DFT results

W5SiB2 (space group I4/mcm) was studied in PBEsol, harmonic, where its softest optical mode frequency at q = 0 in GGA-PBEsol (negative if unstable) equals 101 1/cm, its ω$_{max}$(Γ) (PBEsol, no NAC) equals 613 1/cm, its lowest cell-doubling zone-boundary phonon frequency from PBEsol (imaginary frequencies given as negative) equals 73 1/cm, its largest imaginary phonon frequency from PBEsol (shown as negative, 0 if none) equals 0 1/cm, its ω$_{max}$ (PBEsol phonons) equals 613 1/cm and its ⟨ω$_{ph}$⟩ from PBEsol equals 272 1/cm.
rock-salt PdH was studied in PBEsol, harmonic, where its softest optical mode frequency at q = 0 in GGA-PBEsol (negative if unstable) equals 162 1/cm, its ω$_{max}$(Γ) (PBEsol, no NAC) equals 162 1/cm, its lowest cell-doubling zone-boundary phonon frequency from PBEsol (imaginary frequencies given as negative) equals 83 1/cm, its largest imaginary phonon frequency from PBEsol (shown as negative, 0 if none) equals 0 1/cm, its ω$_{max}$ (PBEsol phonons) equals 716 1/cm and its ⟨ω$_{ph}$⟩ from PBEsol equals 239 1/cm.
Within PBEsol, harmonic, NaVMoO$_{6}$ (space group P3) is found to have a softest optical mode frequency at q = 0 in GGA-PBEsol (negative if unstable) of 146 1/cm, an ω$_{max}$(Γ) (PBEsol, no NAC) of 859 1/cm, a lowest cell-doubling zone-boundary phonon frequency from PBEsol (imaginary frequencies given as negative) of 46 1/cm, a largest imaginary phonon frequency from PBEsol (shown as negative, 0 if none) of 0 1/cm, an ω$_{max}$ (PBEsol phonons) of 879 1/cm and a ⟨ω$_{ph}$⟩ from PBEsol of 384 1/cm.
ZrCu (space group Pm$\bar{3}$m) was studied in PBEsol, harmonic, where its softest optical mode frequency at q = 0 in GGA-PBEsol (negative if unstable) equals 160 1/cm, its ω$_{max}$(Γ) (PBEsol, no NAC) equals 160 1/cm, its lowest cell-doubling zone-boundary phonon frequency from PBEsol (imaginary frequencies given as negative) equals -56 1/cm, its PBEsol frequency of the most unstable phonon mode (negative, or 0 if no mode is imaginary) equals -56 1/cm and its ω$_{max}$ (PBEsol phonons) equals 204 1/cm.